Calculated properties

a-InGaZnO (In:Ga:Zn = 3:1:1), Ga atom (bonded to 5 O at 1.85 to 2.06 Å), pristine, quenched model 3; r2SCAN with semicore states (remark: such values missed their lab check; a learned potential made the glass); quadrupole coupling C_Q of ⁷¹Ga: 17.3 MHz
thermal ALD of Mo on Mo(321) using MoF6 and H2O, doses: 10 Pa for 2 s then 100 Pa for 10 s, with 5 s purges; a mean-field microkinetic model on RPBE//rev-vdW-DF2 (worse than guessing on published processes) (remark: this model missed its lab check; every site acts as a step edge in the model; saturation is unsure, as dense layers rebuild the surface; etching; that may be false, as this functional puts deposition too far uphill; etching may be this functional's error); net Mo growth per cycle (300 °C): -1.1 atoms/nm²; net Mo growth per cycle (400 °C): -48000 atoms/nm²
substitutional As on the Si sublattice at the Σ5 (210)/[001] STGB in fluorite NiSi2, Γ = 1/1.30 atoms/nm²; DFT (PBEsol) (remark: not checked against measurements); segregation energy from a substitutional site in bulk NiSi2 (negative if bound) (most stable site): -0.56 eV
Pd(acac)2 adsorbed on α-cristobalite SiO2(101) with 4.9 single silanols per nm², molecular adsorbate, areal density 0.61 nm⁻²; RPBE-D3//r2SCAN+rVV10 (remark: the same calculation in r2SCAN+rVV10 missed its lab check); adsorption energy (negative if bound): -1.38 eV
4H-SiC (P6_3mc), Mo incorporated on the Si sublattice, polytype 4H, cubic (k) Si site, charge state +2, N_def = 1E20 cm^-3, direction-averaged, carrier scattering of phonons omitted; r2SCAN + T-matrix and Boltzmann transport (remark: this method missed its lab check on dopants that give free carriers); lattice thermal conductivity at 300 K (with only the defect's mass change): 192 W/(m K)
β2(2×4) GaAs (001) slab with an otherwise bare surface, reaction In(CH3)2* → InCH3* + CH3(g) (desorption of a radical) at a surface As atom at the trench's edge, 2.55 nm² surface cell; r2SCAN+rVV10 (remark: not checked against measurements; the surface rearranged as it relaxed); desorption energy: 2.52 eV
La7Os4C9 (C2/m), r2SCAN structure, axes b < c < a; LAK + Boltzmann transport with a constant mean free path (remark: the same calculation in r2SCAN missed its lab check); ordinary weak-field Hall coefficient at 295 K (negative if electron-like) (averaged over directions): 9.24 ×10⁻¹⁰ m³/C
baddeleyite-type HfO2, interstitial H adjacent to F incorporated on the O sublattice, oxygen site having 3 hafnium neighbours, mean distance 2.08 Å, excess of spin-up over spin-down worth 0 μB at charge +2 and 1 μB at charge +1; HISS (remark: one charge is never the lowest (negative U); the pair isn't bound at some charges; from an extrapolated curve; such values missed their lab check); relaxation energy (charge +1, from the geometry of charge +2): 1.05 eV; Huang Rhys factor (charge +1, from the geometry of charge +2): 28
Al–Cl bond cleavage in adsorbed AlCl on Rh(111), leaving Al* and Cl*; optB88-vdW//rev-vdW-DF2 (remark: this method puts whole depositions too far uphill); reaction energy (each species adsorbed separately): 0.60 eV
a-InGaZnO (In:Ga:Zn = 2:1:2), Zn atom (bonded to 4 O at 1.91 to 2.02 Å), pristine, quenched model 3; HSE06 on r2SCAN geometries (remark: such values missed their lab check; a learned potential made the glass); quadrupole coupling C_Q of ⁶⁷Zn: 20.2 MHz
gas-phase dissociation GeMe2I2⁻ → GeMe2I + I⁻; ωB97M-V//ωB97X-D3(BJ) (remark: not checked against measurements); dissociation energy at 0 K: 1.18 eV
WSi2 (I4/mmm), free-standing 0.39 nm thick (001) film, 3 atomic layers thick, Si surface and W subsurface layers on each side, 1.29 Å apart before relaxation; PBEsol on rescaled r2SCAN geometries (remark: a lower magnetic state may have been missed); density of states at the Fermi level: 1.20 states/(eV atom)
reaction of adsorbed Mo(NH3)Cl2 to form adsorbed Mo(HCl)(NH2)Cl at the molybdenum/nitrogen-terminated (001) face of beta-phase Mo2N; harmonic transition-state theory on optB88-vdW//rev-vdW-DF2 (remark: the same calculation in rev-vdW-DF2 missed its lab check on barriers); log10 of the forward rate constant in s⁻¹ (200 °C): -4.0; log10 of the forward rate constant in s⁻¹ (300 °C): -1.1; log10 of the forward rate constant in s⁻¹ (400 °C): 1.0; log10 of the backward rate constant in s⁻¹ (300 °C): 9.5
a-InGaZnO (In:Ga:Zn = 4:1:1), In atom (bonded to 5 O; 3.71 Å from the defect) at an O vacancy (charge +2; the missing O was bonded to 4 In; nearest metals In at 2.2 Å, In at 2.2 Å, In at 2.7 Å, In at 3.4 Å and In at 3.7 Å); LAK on r2SCAN geometries (remark: such values missed their lab check, which had only other elements; a learned potential made the glass; includes a lasting rearrangement of the glass; the sign means little, as η is near 1); quadrupole coupling C_Q of ¹¹⁵In: -222 MHz
HMe-amd adsorbed on Al-terminated θ-CuAl2(001), HMe-amd: N,N'-dimethylacetamidine; detailed balance with unit sticking on optB88-vdW//rev-vdW-DF2 (remark: the same calculation in rev-vdW-DF2 missed its lab check on binding energies); log10 of the desorption rate constant in s⁻¹ (200 °C): -3.2; log10 of the desorption rate constant in s⁻¹ (300 °C): 0.8; log10 of the desorption rate constant in s⁻¹ (400 °C): 3.6
ionizing electron–IrO(OH) collision producing IrO + OH⁺ + 2e in the gas phase; ωB97M-V//ωB97X-D3(BJ) (remark: not checked against measurements; unsure, as CCSD(T) disagrees; a ground state's spin is unsure); thermochemical threshold energy at 0 K: 17.35 eV
InGaZnO4 (P2/m), Zn vacancy, Ga and Zn ordered in rows, charge +1, spin 1/2, about C1 symmetry, nucleus: Ga with 5 O at 1.86 to 2.07 Å, 2.88 Å from the atom with the most spin; hybrid DFT (HSE06) (remark: the state is in doubt; the isotropic part lacks core polarization); isotropic ⁶⁹Ga hyperfine coupling a: -30.9 MHz; axial ⁶⁹Ga hyperfine coupling b (A∥ = a + 2b): 0.55 MHz
Zn(Me-amd) adsorbed on Ru(0001), Me-amd: N,N'-dimethylacetamidinate; rev-vdW-DF2 (remark: some starts fell apart, so it may be short-lived); net Bader charge on the adsorbate: -0.12 e; work function change on adsorption (one adsorbate per 1.02 nm²): -1.54 eV; highest harmonic wavenumber of the adsorbate: 3077 cm-1
gas-phase electron-impact dissociative ionization e + CHFBr → CHBr⁺ + F + 2e; PBE0-D3(BJ)//ωB97X-D3(BJ) (remark: not checked against measurements); thermochemical threshold energy at 0 K: 13.87 eV
amorphous oxide of Ga and Zn in the atomic ratio 5:1, Ga atom (bonded to 4 O; 3.71 Å from the defect) at an O vacancy holding one H (charge -1; as H on metal; the missing O was bonded to 3 Ga; nearest metals Ga at 1.3 Å, Ga at 2.0 Å, Ga at 2.4 Å, Ga at 3.0 Å and Ga at 3.5 Å); LAK on r2SCAN geometries (remark: such values missed their lab check; a learned potential made the glass; metals trap two of the electrons, and in HSE06 such forms are almost never as stable as charge +1); quadrupole coupling C_Q of ⁷¹Ga: 26.6 MHz
F at the Ir(111)/TiN(111) coincidence interface with Ti-terminated TiN, areal solute density 1/1.02 nm⁻², commensurate 16:13 surface cells, θ = 13.9°, ε(TiN) = 0.8%, 0.8%; DFT (r2SCAN) (remark: this method missed its lab check; an idealized interface, with no sites tried inside the TiN; the conductor would break within itself first); Rice-Wang change in the work of separation per solute atom (negative if embrittling) (solute on the TiN fracture surface): -4.31 eV; change in the work of separation per area (solute on the TiN fracture surface): -0.67 J/m²
AlMe3 adsorbed on Ge(100)-(2×1), with one OH and one H on each dimer, and every OH on the same side of the row, molecular adsorbate, areal density 0.78 nm⁻²; RPBE-D3//r2SCAN+rVV10 (remark: not checked against measurements; at best metastable, as a reacted form is lower in r2SCAN+rVV10); adsorption energy (against half a free Al2Me6 molecule): -0.83 eV
a-InGaZnO (In:Ga:Zn = 1:1:2), In atom (bonded to 5 O at 2.05 to 2.19 Å), pristine, quenched model 3; r2SCAN with semicore states (remark: such values missed their lab check, which had only other elements; a learned potential made the glass); quadrupole coupling C_Q of ¹¹⁵In: 287 MHz
a-Al2O3 slab with 7.2 surface OH per nm², reaction O-[C2H6ClSi]* + MoO2Cl2 → O-MoO2Cl* + [C2H6ClSi]Cl at a full inhibitor layer of dichlorodimethylsilane (bound by SiMe2Cl2 + H* → SiC2H6Cl* + HCl; 3.6 per nm²), 1.11 nm² supercell; r2SCAN+rVV10 (remark: not checked against measurements; one patch of a glass that a learned potential made; the slab has a lower form); transition-state energy (relative to the separated reactants): 1.53 eV; activation barrier (from the adsorbed state): 1.97 eV; reaction energy (from the separated reactants to the adsorbed products): 0.96 eV; reaction energy (from the separated reactants to the separated products): -0.02 eV